Q: What does DD-RSH-CAM give for Ru_In in InP (indium phosphide)?
A: The shortest Ru–P bond length, q = +1 is 2.29 Å, the Ru dopant offset from the lattice site at q = +1 is 0.06 Å, the shortest Ru–P bond length, q = 0 is 2.30 Å, the Ru dopant offset from the lattice site at q = 0 is 0.04 Å, the shortest Ru–P bond length, q = -1 is 2.30 Å and the Ru dopant offset from the lattice site at q = -1 is 0.01 Å.